A defect pair of a carbon interstitial and vanadium incorporated on the silicon sublattice in 4H-SiC (4H polytype, charge +2, spin 1/2, on the quasi-cubic site of Si, about Cs symmetry, nucleus: C with 1 C at 1.46 Å, 3 Si at 1.91 to 2.17 Å and 1 V at 2.13 Å, 2.13 Å from the atom with the most spin) was studied in r2SCAN on HSE06 geometries, where its spin-up minus spin-down electron count in the atom's Voronoi cell equals 0.057 electrons.
Vac_O-Nb_Hf in baddeleyite-type HfO2 (charge 0, spin 1/2, on the O site with 4 Hf at a mean 2.20 Å, about C1 symmetry, nucleus: Hf with 7 O at 2.04 to 2.26 Å, 3.32 Å from the atom with the most spin) was studied in DD-PBE0 on HSE06 geometries, where its spin-up minus spin-down electron count in the atom's Voronoi cell equals 0.002 electrons.
Ga on Hf's site next to Ti on Hf's site in HfZrO4 in Pc (polar orthorhombic phase, Hf and Zr in alternate (001) planes, charge 0, spin 1/2, about C1 symmetry, nucleus: Zr with 7 O at 2.03 to 2.29 Å, 3.53 Å from the atom with the most spin) was studied in r2SCAN on HSE06 geometries (remark: a lower, rearranged state exists), where its spin-up minus spin-down electron count in the atom's Voronoi cell equals -0.003 electrons.
Within DD-PBE0 on HSE06 geometries, Y_Ge in diamond-cubic Ge in Fd-3m, #227 (at the measured lattice, charge 0, spin 1/2, about C3v symmetry, nucleus: Ge with 4 Ge at 2.46 to 2.52 Å, 2.52 Å from the atom with the most spin, mean of 3 alike) (remark: this charge is never the stable one; probably depends on the cell's size; sensitive to the k-mesh) is found to have a spin-up minus spin-down electron count in the atom's Voronoi cell of 0.030 electrons.